We ran HSE06+D3(BJ) on monoclinic BiSbS2Te (space group P2/m) (remark: doubtful: the cell and its end members may not have kept one structure) and found that its ΔH_mix relative to Bi2S2Te (R-3m) and Sb2S2Te (R-3m) is -0.455 meV/atom.